First-principles data

Randomly placed interstitial B atoms in Ir (Fm-3m) (2.9 per 100 lattice sites, atoms at rest, averaged over directions) was studied in r2SCAN + Kubo-Greenwood on PBEsol geometries (remark: not checked against measurements; spin-orbit coupling, which is left out, would probably raise it), where its ρ_0 equals 5.2 μΩ·cm and its residual resistivity per unit defect concentration equals 1.8 μΩ cm per % of sites.
Within HSE06-D3(BJ)//r2SCAN+rVV10, the reaction O-H* + Hf(NMe2)4 → O-Hf(NMe2)3* + HNMe2 (Hf(NMe2)4 = tetrakis(dimethylamido)hafnium) at a full inhibitor layer of (dimethylamino)trimethylsilane (bound by SiMe3(NMe2) + H* → SiC3H9* + C2H7N; 2.0 per nm²), less one molecule per cell, on β-Si3N4(0001) surface terminated with 6.0 OH nm⁻² and 6.0 NH nm⁻² (lateral cell area: 1.50 nm²) (remark: not checked against measurements; the slab has a lower form) is found to have a reaction energy to the adsorbed products, relative to the separated reactants of -2.42 eV and a ΔE_rxn (separated reactants → separated products) of -2.06 eV.